DFT results

formula, system, method, remark, result
t-ZrO₂:Cd (P42/nmc) with 9.38% Cd on the cation sublattice and 4.69% charge-compensating V_O on the O sublattice, "stress-free, one quasi-random Zr29Cd3O61 cell", r2SCAN+rVV10, "this method missed its lab check; the tetragonal cell is distorted, and is tetragonal only on average", mean static permittivity (at fixed strain) 31.8; lowest principal static permittivity (at fixed strain) 26.6; middle principal static permittivity (at fixed strain) 33.4; highest principal static permittivity (at fixed strain) 35.5
perovskite CaZrO3, "(110) film at 0% biaxial strain, space group P-1, pseudocubic axes a ≤ b, single domain at 0 K and fixed strain", r2SCAN+rVV10 with PBEsol's Born charges and ε∞, not checked against measurements, mean static permittivity 38.5; static permittivity normal to the film 44.1; static permittivity along a 56.4; static permittivity along b 29.8; static permittivity along c 29.3
"monoclinic HfO₂ of space group P21/c doped with La (6.25% of cation sites) and Ce (3.12% of cation sites), compensated by vacancies on 1.56% of O sites", "stress-free, one quasi-random Hf29La2CeO63 cell", HSE06, -, mean static permittivity (at fixed strain) 18.8; lowest principal static permittivity (at fixed strain) 16.1; middle principal static permittivity (at fixed strain) 19.3; highest principal static permittivity (at fixed strain) 20.9
tetragonal (P42/nmc) Hf₀.₅Zr₀.₅O₂ doped with 6.25 at.% Si (cation basis), "clamped to the polar phase's (001) plane at -2% biaxial strain, in its own lowest orientation, one quasi-random Hf15Zr15Si2O64 cell", PBEsol, "the same calculation in r2SCAN+rVV10 missed its lab check; the tetragonal cell is distorted, and is tetragonal only on average", "mean static permittivity (at fixed strain) 25.5; static permittivity normal to the film (at fixed strain, with its fourfold axis along the film's normal) 20.9; lowest principal static permittivity (at fixed strain) 20.6; middle principal static permittivity (at fixed strain) 26.8; highest principal static permittivity (at fixed strain) 29.0"
monoclinic (P21/c) Hf0.5Zr0.5O2 with Gd on 3.12% of the cation sites and Ta on 3.12% of the cation sites, "stress-free, one quasi-random Hf15Zr15GdTaO64 cell", PBEsol, -, mean static permittivity (at fixed strain) 19.7; lowest principal static permittivity (at fixed strain) 16.1; middle principal static permittivity (at fixed strain) 20.5; highest principal static permittivity (at fixed strain) 22.6
polar orthorhombic ZrO₂ containing Ge on 3.12% of cation sites and uncompensated V_O on 3.12% of O sites, "stress-free, one quasi-random Zr31GeO62 cell", HSE06, not checked against measurements, mean static permittivity (at fixed strain) 25.2; mean optical permittivity 4.90; static permittivity along the long axis a (at fixed strain) 20.8; static permittivity along b (at fixed strain) 27.4; static permittivity along the polar axis c (at fixed strain) 27.4
perovskite BaTiO3 with 1 Zr for Ti in 8 formula units, "stress-free, space group R3m, pseudocubic axes a ≤ b ≤ c, single domain at 0 K and fixed strain", LDA, "the same calculation in r2SCAN+rVV10 missed its lab check; the cell is polar, so this may be a frozen ferroelectric's response", mean static permittivity 55.8; static permittivity along a 55.8; static permittivity along b 55.8; static permittivity along c 55.8
"anatase TiO₂:Ba (1 Ba replacing Ti, 1 O vacancy, 12-formula-unit cell)", "lowest arrangement found, stress-free, space group P1, the ideal anatase cell's axes a ≤ b, single domain at 0 K and fixed strain", r2SCAN+rVV10 with PBEsol's Born charges and ε∞, this method missed its lab check; the anatase cell is partly reconstructed, mean static permittivity 38.0; static permittivity along a 41.6; static permittivity along b 44.9; static permittivity along c 27.6
monoclinic (P21/c) HfO2 with Ce on 6.25% of the cation sites, "clamped to the polar phase's (001) plane at -2% biaxial strain, in its own lowest orientation, one quasi-random Hf30Ce2O64 cell", r2SCAN+rVV10, not checked against measurements, "mean static permittivity (at fixed strain) 17.4; static permittivity normal to the film (at fixed strain, with its long axis along the film's normal and its twofold axis in the film's plane) 15.3; mean optical permittivity 4.74; lowest principal static permittivity (at fixed strain) 14.8; middle principal static permittivity (at fixed strain) 18.2; highest principal static permittivity (at fixed strain) 19.3"
Ba-substituted polar orthorhombic Hf₀.₅Zr₀.₅O₂ with Ba on 3.12% of cation sites and 1.56% of the O sites vacant to compensate it, "(001) film at +1% biaxial strain, one quasi-random Zr16Hf15BaO63 cell", LDA, not checked against measurements, mean static permittivity (at fixed strain) 24.1; static permittivity normal to the film (at fixed strain) 24.9; mean optical permittivity 5.31; static permittivity along the long axis a (at fixed strain) 21.4; static permittivity along b (at fixed strain) 26.1; static permittivity along the polar axis c (at fixed strain) 24.9
"O-deficient, Bi-doped monoclinic ZrO₂ (P21/c), 18.8% of cation sites holding Bi and 4.69% of O sites empty for charge neutrality", "stress-free, one quasi-random Zr26Bi6O61 cell", HSE06, -, mean static permittivity (at fixed strain) 22.0; lowest principal static permittivity (at fixed strain) 19.4; middle principal static permittivity (at fixed strain) 23.1; highest principal static permittivity (at fixed strain) 23.4
polar orthorhombic (Pca21) Hf0.5Zr0.5O2 with Ti on 6.25% of the cation sites, "(001) film at -1% biaxial strain, one quasi-random Hf15Zr15Ti2O64 cell", LDA, not checked against measurements, mean static permittivity (at fixed strain) 23.5; static permittivity normal to the film (at fixed strain) 23.9; mean optical permittivity 5.48; static permittivity along the long axis a (at fixed strain) 20.8; static permittivity along b (at fixed strain) 25.8; static permittivity along the polar axis c (at fixed strain) 23.9